Crystal  Symmetry  Case  Method  Remark  Substitution energy [eV]
tetragonal Mg₉In₂Al  No. 123  Cd_Mg center (site 1 of 4), sublattice concentration 1/36  optB88-vdW  doubtful: it includes the strain energy of another functional's geometry  -0.11
Y2Sc2GaN5  R-3m  In substituting for Sc, 1 in 6  PBEsol  -  4.53
beta-AgAlO₂  -  Cd_Ag center, sublattice concentration 1/8  r²SCAN  -  -0.73
trigonal Ga₂Al₂As₃Sb  No. 156  Be_Al center (site 2 of 2), sublattice concentration 1/8  HSE06  -  1.05
tetradymite-type Bi₂Te₂Se  No. 166  As_Bi center, sublattice concentration 1/14  HSE06+D3(BJ)  -  0.86
monoclinic Al₅PSb₄  No. 8  As_P center, sublattice concentration 1/5  PBEsol  -  0.14
monoclinic In₂Al₅As₇  No. 8  Si_Al center (site 2 of 5), sublattice concentration 1/15  r²SCAN  doubtful  2.14
tetragonal Sc₅HfCu₄  No. 123  Ta_Hf center, sublattice concentration 1/4  PET-OMat-S (machine-learned potential)  -  0.37